First-principles data

Task: estimate the CCSD(T)//ωB97X-D3(BJ) result for the ionizing electron–molecule collision e + C(OH) → OH + C⁺ + 2e in the gas phase (remark: not checked against measurements).
Answer: thermochemical threshold at 0 K 16.64 eV

Task: estimate the r2SCAN-D4//ωB97X-D3(BJ) result for Ge⁻ production from gas-phase GeI by electron attachment with I atom loss (remark: not checked against measurements).
Answer: thermochemical threshold at 0 K 1.59 eV

Task: estimate the HSE06 on r2SCAN geometries result for an In atom (bonded to 6 O; 3.69 Å from the defect) at interstitial H (charge -1; as H on metal; nearest metals In at 1.8 Å, In at 1.9 Å, In at 3.2 Å, In at 3.3 Å and In at 3.4 Å) in amorphous In2O3 (remark: such values missed their lab check, which had only other elements; a learned potential made the glass; usually not the lowest form at this charge; includes a lasting rearrangement of the glass; the sign means little, as η is near 1).
Answer: ¹¹⁵In C_Q -225 MHz

Q: What does r2SCAN+rVV10//rev-vdW-DF2 give for the Al(CH3)2Cl adsorbate on the Al termination of θ-CuAl2(001) with an existing copper adlayer of 21.9 atoms nm⁻² (1.46 nm² cell) (remark: the same calculation in rev-vdW-DF2 missed its lab check on clean surfaces; the surface itself rearranges; the layer rearranges into a lower form than its reference; an adsorbed state may be short-lived; it may split as it lands; the layer has a lower arrangement that the search missed; the layer is metastable)?
A: The surface binding energy of the adsorbate, E_b (negative if bound) is -2.43 eV and the adsorption energy penalty vs. the clean surface (positive = weaker binding) is -0.99 eV.